DFT results

With rev-vdW-DF2, we obtain for the band of the Si-O stretch of OH bonded to Si (mixed with the motion of the slab's own bonds; the lower in wavenumber of 2 such; one mode per cell) at the reacting site before the step O-HfCl3* + HCOOH → O-HfCl2(O2CH)* + HCl (earlier: HfCl4 binds at O-H and loses Cl as HCl) on α-cristobalite SiO₂(101) with a single-silanol density of 4.9 nm⁻² (cell covering 1.6 square nanometres) a mean length of the bonds involved in the stretch of 1.647 angstrom.